First-principles data

Calculations on the band of the rock of CH3 bonded to Si (the highest in wavenumber of 3 such; one mode per cell) at the reacting site after the step O-H* + HfCl4 → O-HfCl3* + HCl on α-cristobalite SiO$_2$(101) with OSi(CH3)3 and OH surface densities of 2.4 and 2.4 nm⁻², respectively (supercell cross-section 1.6 nm²) with r2SCAN+rVV10 (remark: not checked against measurements; one of several forms of this termination; the product may have lower forms) yield an infrared intensity I$_⊥$ (per cell, field perpendicular to the surface plane) of 13 km/mol. With r2SCAN+rVV10, we obtain for the reaction Br(surface) + HF(g) → F(surface) + HBr(g) on silicon (100)-(2×1) with a single bromine on each dimer atom, after 0.8 Br per nm² are replaced by fluorine (1.18 nm^2 surface supercell) (remark: this method missed its lab check on metals) an average reaction energy from zero to this coverage of -0.17 eV. With r²SCAN, we obtain for gallium substituting for aluminum next to yttrium substituting for aluminum (GaAl–YAl) in corundum (Al$_2$O$_3$) (lowest formation energy configuration for each q) (remark: not checked against measurements) an algebraically smallest eigenvalue of P$_{ij}$, the elastic dipole tensor, in the -2 charge state with E$_F$ at the valence-band edge (positive if the crystal expands) of 29.6 eV, a middle eigenvalue of the elastic dipole tensor, charge state -2, E$_F$ at the valence band maximum (positive for lattice expansion) of 57.9 eV and a largest principal value of the elastic dipole tensor in charge state -2 with the Fermi level at the VBM (positive for lattice expansion) of 57.9 eV. With rev-vdW-DF2//r2SCAN+rVV10, we obtain for the reaction AlMe3 → AlMe2* + Me* (dissociative adsorption) on bare GaAs(110) (1.35 nm² cell) (remark: not checked against measurements) an E$_{ads}$ of the unreacted molecule (negative = bound) of -0.95 eV, a reaction energy relative to the separated reactants of -1.05 eV and an energy of the product at the best site found, relative to the separated reactants of -1.13 eV. With TASK on r2SCAN geometries, we obtain for F-43m AlP with [Be_Al] = 1.5×10²¹ cm⁻³ (6.25% of Al sites) (non-SOC calculation, ordered array of neutral impurities, host at its undoped r2SCAN lattice constants) (remark: not checked against measurements) a host-core-aligned shift of the valence band maximum (VBM) with doping of 0.178 eV, an unfolded spectral weight of the valence band maximum of 98 %, a Be-projected weight of the valence-band edge of 1.5 %, a change in CBM energy due to doping, with the host atom cores as reference of 0.158 eV, a conduction-band-edge spectral weight after doping of 100 % and a CBM weight on Be of 1.6 %. With rev-vdW-DF2, we obtain for Fe_4 cluster on β-Si$_3$N$_4$(10-10) with 4.5 NH$_2$ and 4.5 NH groups per nm² (unreacted adsorbed state) (remark: the same calculation in r2SCAN+rVV10 missed its lab check; an atom lies within the surface; rests on an intact structure that is metastable against reacting with the surface; the flat form may be barely stable, or a saddle; the flat form isn't level) a heaped or upright minus flat-lying energy difference of -0.82 eV. Calculations on the reaction SiClI3* → SiI3* + Cl* on Si-terminated C49-TiSi2(021) (axes a < c < b) with r2SCAN+rVV10//rev-vdW-DF2 (remark: not checked against measurements; the surface itself rearranges; an adsorbate has partly split) yield a reaction energy relative to isolated adsorbed species, without coadsorbate interactions of -1.69 eV. Calculations on S adsorbed on Co/Si-terminated CoSi$_2$(110) (S coverage 1.2 atoms/nm², lowest-energy site) with BEEF-vdW on rescaled rev-vdW-DF2 geometries (remark: the same calculation in rev-vdW-DF2 missed its lab check on pure metals) yield an E$_{ads}$(S) vs. H$_2$S(g) − H$_2$(g) (exothermic if < 0) of -1.16 eV. Calculations on the elementary step CH$_3$CHCH* + * → CH$_2$CHCH* + H* on Ni$_2$Al$_3$(10-11) with Al termination with harmonic transition-state theory on RPBE//rev-vdW-DF2 yield a log10(k$_1$/s⁻¹), forward step, T = 200 °C of 2.0, a log10(k$_1$/s⁻¹), forward step, T = 300 °C of 3.9, a log10(k$_1$/s⁻¹), forward step, T = 400 °C of 5.2 and a base-10 logarithm of the per-site reverse rate constant in s⁻¹ at 300 °C and unit coverages of -0.4. With LDA, we obtain for wurtzite ZnO doped with Y (12.5% of cation sites), charge-compensated by cation vacancies (6.25% of cation sites) (fully relaxed, single Zn$_{39}$Y$_6$O$_{48}$ SQS) (remark: not checked against measurements) a c-axis longitudinal acoustic velocity with piezoelectric stiffening of 6.13 km/s. Calculations on MoOCl$_4$_ad on the Si termination of tetragonal MoSi$_2$(112) already bearing Cl adatoms at an areal density of 6.5 nm⁻² (cell cross-section 1.24 nm^2) with rev-vdW-DF2 (remark: this method missed its lab check on clean surfaces; the surface itself rearranges; the layer rearranges into a higher form than its reference, and a lower one may exist; an adsorbed state may be short-lived; it may split as it lands; may include a further rebuilding of the surface; it binds differently on the clean surface) yield an adsorption energy penalty vs. the clean surface (positive = weaker binding) of 1.79 eV. Calculations on a Zn atom (bonded to 5 O at 1.99 to 2.29 Å) in a-InZnO (In:Zn = 1:2) (undefected host, quenched structure no. 6) with HSE06 on r2SCAN geometries (remark: such values missed their lab check; a learned potential made the glass; the sign means little, as η is near 1) yield a ⁶⁷Zn C_Q of 13.1 MHz. With r²SCAN, we obtain for silicon substituting for lanthanum (SiLa) in hexagonal La$_2$O$_3$ (spin state with total moment 1 μB for defect charge 0 and 0 μB for defect charge -1, metastable form of the defect at charge 0) (remark: one charge is never the lowest (negative U)) a configuration coordinate displacement ΔQ for the 0/-1 transition of 2.86 amu^½ Å and a largest atomic displacement between the 0 and -1 charge states of 0.28 Å. Calculations on a C atom (in C5H9N2, which has no bond to the surface; bonded to 3 H and N; one of 2 alike) of reacted 1,3-dimethylimidazol-2-ylidene (turned into C5H9N2 (with H from the slab, with no bond to the surface)) on hydroxylated (001) face of anatase-phase TiO$_2$ bearing 4.7 terminal OH groups per square nanometer (adsorbed at an areal density of 0.78/nm²) with r2SCAN ΔSCF on r2SCAN+rVV10 geometries (remark: the real surface's full reconstruction is left out; other products may be lower) yield a C 1s BE (vs. E$_{vac}$ of the adsorbate-free surface, one-point calibration to experiment) of 292.46 eV. Calculations on one impact of a neutral 25 eV H atom on bare MgO(100) (incident along the normal, aimed at a point 0.1 Å from the highest Mg atom, on a line that passes 0.10 Å from Mg at the top and 0.09 Å from O 2.1 Å below the top, slab at 0 K, at the moment of the greatest force on the projectile) with r2SCAN molecular dynamics (remark: the pseudopotentials make the closest collision's repulsion too high; one trajectory, not a mean) yield a total force on the impinging particle of 100.9 eV/Å, an instantaneous distance of the projectile from the nearest magnesium atom of 0.68 Å, a projectile depth d below the host's uppermost atom (d < 0 above it) of -0.61 Å and an E$_{kin}$ of the projectile of 0.89 eV. With ωB97X-D3(BJ), we obtain for the exchange reaction TiHBr$_3$(g) + SiH$_4$(g) → TiH$_2$Br$_2$(g) + SiH$_3$Br(g) a d(Ti-Br) for the reacting bond of reactant 1 of 2.30 Å, a Mayer's bond order for the reacting titanium-bromine bond in the first-listed reactant of 1.20, a Ti Hirshfeld charge (first reactant) of 0.34 e, a second reactant's reacting Si–H bond length of 1.48 Å, a Mayer bond order of the second reactant's reacting silicon–hydrogen bond of 0.96 and a Hirshfeld atomic charge q(Si) in the second reactant of 0.29 e. With r2SCAN+rVV10//rev-vdW-DF2, we obtain for the reaction CH3OH* → CH3O* + H* on Ir(111) precovered with 3.9 CO per nm² (1.03 nm² cell) (remark: not checked against measurements) a reaction energy relative to isolated adsorbed species, without coadsorbate interactions of 0.26 eV. Calculations on Mn diffusion along the Σ9 (111)/(-1-15)[1-10] asymmetric tilt grain boundary in fcc Cu with RPBE (remark: the same calculation in r2SCAN missed its lab check) yield a relative stability of substitutional Mn (energy above the lowest-energy Mn state there) of 0.00 eV. With LAK with a full core hole on r2SCAN geometries, we obtain for an O atom (neighbours Ga at 1.88 Å (which has 4 O), Ga at 1.88 Å (4 O), Ga at 1.94 Å (4 O); 2.22 Å from the defect) at an O vacancy (charge +2; the missing O was bonded to 2 In and 2 Ga; nearest metals Ga at 1.7 Å, Ga at 2.2 Å, In at 2.5 Å, In at 2.9 Å and Ga at 3.1 Å) in amorphous In-Ga oxide (In:Ga = 1:5) (1 eV broadening, energy scale calibrated to ZnO's measured peak) (remark: not checked against measurements; a learned potential made the glass; includes a lasting rearrangement of the glass) an O K-edge σ$_{abs}$ at peak 1 of 3 of 1.60 Mb, an O K-edge XAS peak cross-section (peak 2 of 3) of 0.74 Mb and a peak absorption cross section σ$_{peak}$ at the oxygen K edge (3rd peak out of 3) of 0.39 Mb. Calculations on magnesium substituting for hafnium next to tungsten substituting for hafnium (MgHf–WHf) in monoclinic HfO$_2$ (charge -1, spin 1/2, about C1 symmetry, nucleus: O with 1 W at 1.96 Å, 1 Hf at 2.03 Å and 1 Mg at 2.04 Å, 1.96 Å from the atom with the most spin) with HSE06 yield an isotropic ¹⁷O hyperfine constant A$_{iso}$ of -0.37 MHz, a ¹⁷O dipolar hyperfine coupling T (A∥ = a$_{iso}$ + 2T) of -6.04 MHz, a ¹⁷O quadrupole coupling constant of -2.98 MHz, an asymmetry of the EFG tensor of 0.63, a Voronoi spin population of the atom of 0.039 electrons and a p-orbital spin population in the atom's PAW sphere of 0.013 electrons. Calculations on the aqueous oxidation of the Ge-Ge bond of Ge(GeH3)(OH)F-GeH3 (a cluster model of germanium) by HO2⁻ (3 further explicit waters, etchant at 1 mol/L, multistep oxidation) with ωB97M-V/C-PCM//B3LYP-D4 (remark: this method missed its lab check) yield a free energy of the pre-reaction complex with respect to the isolated reactants at 25 °C of -9.2 kJ/mol, a first transition-state free energy referenced to the reactants at infinite separation (germanium–oxygen bond formation, 25 °C) of 19.6 kJ/mol, a ΔG of the adduct intermediate with respect to the separate reactants at 25 °C of -33.0 kJ/mol and a ΔG of the product complex vs. separated reactants (25 °C) of -406.8 kJ/mol. With PBE0-D3(BJ) on r2SCAN+rVV10 geometries, we obtain for the reaction As-Se + HCl → As-Cl + H-Se of one molecule with one As-Se bond in glassy As$_2$Se$_3$ (representative scissile bond of 2.41 Å, attacked As center 3-fold coordinated by Se, departing Se 2-fold by As with a bond angle of 93°) (remark: a learned potential made the glass) a calculated E$_{LUMO}$ − E$_{HOMO}$ at Γ for the starting cell without the molecule of 2.62 eV, a calculated Γ-point band gap of the supercell in the pre-reaction complex of 2.59 eV and a calculated cell bandgap at the Γ point after the reaction of 2.62 eV. With G0W0@ωB97X-D3(BJ)//ωB97X-D3(BJ), we obtain for gaseous BCl2(AsH3) (name: (arsine)dichloroboron) (remark: not checked against measurements) an ionisation energy of occupied level 13, counted from the highest, degenerate levels grouped of 16.6 eV, an ionisation energy of occupied level 14, counted from the highest, degenerate levels grouped of 22.5 eV, an ionisation energy of occupied level 15, counted from the highest, degenerate levels grouped of 24.7 eV and an ionisation energy of occupied level 16, counted from the highest, degenerate levels grouped of 25.5 eV. With r²SCAN, we obtain for CdTe in F-43m, #216 (fully relaxed (001)[110] shear deformation) a strain perpendicular to the slip plane at a shear strain of 1.4% of 0.0 %, a strain perpendicular to the slip plane at a shear strain of 3.5% of 0.1 %, a strain perpendicular to the slip plane at a shear strain of 7% of 0.5 %, a strain perpendicular to the slip plane at a shear strain of 10.5% of 1.1 %, a strain perpendicular to the slip plane at a shear strain of 14% of 1.8 % and a strain perpendicular to the slip plane at a shear strain of 17.5% of 2.6 %. Calculations on F on O's site next to interstitial H in ZrSiO4 in I41/amd (charge +1, spin 1/2, about C1 symmetry, nucleus: O with 1 Si at 1.61 Å and 2 Zr at 2.20 to 2.23 Å, 2.2 Å from the atom with the most spin) with PBEsol on HSE06 geometries (remark: this charge is never the stable one; the sign means little, as η is near 1) yield a ¹⁷O quadrupole coupling constant of 2.50 MHz. With BEEF-vdW on rev-vdW-DF2 geometries, we obtain for an ordered monolayer of the phosphonic acid C12H27O3P (R-PO(OH)2 → RPO3H* + ½ H2, R = dodecyl) on clean Nb(110) single-crystal surface (molecular coverage 5.21 nm⁻², 2 per periodic cell) (remark: not checked against measurements) a per-molecule reaction energy ΔE$_r$ (from the uncoated surface and gaseous reactant, ΔE$_r$ < 0 favorable) of -3.17 eV and a substrate work function before coating of 4.68 eV. With harmonic transition-state theory on r2SCAN+rVV10//rev-vdW-DF2, we obtain for the reaction O2* → 2 O* on Ru(10-15) precovered with 2.2 tmm per nm² (1.35 nm² cell, tmm: trimethylenemethane) (remark: the same calculation in rev-vdW-DF2 missed its lab check on clean surfaces' barriers; counts from the reactant's rearranged layer; the search may have missed a lower arrangement of the layer; any barrier to entering the layer is left out; no saddle was found on the path) a log10 of the probability of reaction per impinging gas molecule at 300 °C, provided the layer does not block it of 0.0. With ωB97M-V//r2SCAN+rVV10, we obtain for the ligand transfer F* + HI → I* + HF, which hands I to the added Zr atom (originally bonded to 6 F) on β-ZrF$_4$(100) + 1 ZrF$_4$ unit (1.54 nm^2 surface supercell) (remark: not checked against measurements) an adsorption energy E$_{ads}$ prior to reaction, with negative values for exothermic adsorption of -0.30 eV, a reaction energy from the separated reactants to the separated products of 0.45 eV, a reaction energy with products still adsorbed, relative to the separated reactants of -0.09 eV and an E$_{des}$(product) of 0.54 eV. Calculations on the mean spectrum of 64 random O atoms in amorphous InGaZnO$_4$ quenched at 3 K/ps (non-defective, convolved with a 1 eV broadening function, energies calibrated using the peak observed for ZnO) with r2SCAN with half a core hole (remark: not checked against measurements; a learned potential made the glass) yield an O K-edge σ$_{abs}$ at peak 1 of 2 of 0.94 Mb and an O K-edge XAS peak cross-section (peak 2 of 2) of 0.95 Mb. Calculations on Ca-Zr co-doped wurtzite AlN with 8.33% Ca and 8.33% Zr on the cation sites ((0001) film, in-plane biaxial strain -1%, a single quasi-random Al$_{40}$Ca$_4$Zr$_4$N$_{48}$ configuration, best (lowest) unconstrained path found for reversing P in 48 f.u.) with r2SCAN+rVV10 yield a volume per cation site at the transition state of 22.44 Å3, a c/a ratio at the saddle point of 1.620 and a calculated electronic band gap (at the transition state) of 2.82 eV. Calculations on the reaction Hf(NH2)F3* → Hf(NH)F3* + H* on Hf/N-terminated HfN(100) with harmonic transition-state theory on rev-vdW-DF2 (remark: this method missed its lab check on barriers; the barrier may be too low, as DFT didn't follow the whole path) yield a log10(k$_1$/s⁻¹), forward step, T = 200 °C of 3.9, a log10(k$_1$/s⁻¹), forward step, T = 300 °C of 5.6, a log10(k$_1$/s⁻¹), forward step, T = 400 °C of 6.8 and a base-10 logarithm of the per-site reverse rate constant in s⁻¹ at 300 °C and unit coverages of 1.3. Calculations on silicon substituting for gallium next to hydrogen in an interstitial position (Si$_{Ga}$–H$_{i}$) in zincblende GaP in F-43m, #216 (charge 0, atom: Si with 1 H at 1.54 Å and 4 P at 2.28 to 2.61 Å, part of the defect) with HSE06 ΔSCF on r2SCAN geometries (remark: such values missed their lab check; one k-point can split like atoms by about 0.3 eV; the frozen core may make Si's shifts 10 to 20% too large) yield a Si 2p binding energy minus that of silicon substituting for gallium in charge state +1 of -0.83 eV.